Calculated properties

| compound | space group | system | method | remark | theoretical max. energy gap near E_F [eV] | theoretical highest occupied to lowest unoccupied eigenvalue gap [eV] | net magnetic moment of the simulation cell (spin only) [μ_B] | maximum local spin moment [μ_B] |
|---|---|---|---|---|---|---|---|---|
| AuCoO2 | #166 | neutral V_Co defect, 28 atoms per supercell | hybrid DFT (HSE06) | doubtful: the moment doesn't fit the electron count, so bands are partly filled on this k-mesh | 1.292 | 0.000 | 1.501 | 0.215 |